1. Zr4ZnO2 (#11), neutral Zr-on-Zn antisite defect, supercell size: 28 atoms: HSEsol density of states within about 0.4 eV of the Fermi level 0.393 states/eV per atom
2. Pb6S2Se3Te (#156), Br on the Se site (site 1 of 3), on 1 of 12 sublattice sites: PBEsol computed gap between filled and empty levels 0.000 eV, computed widest gap near the Fermi level 0.298 eV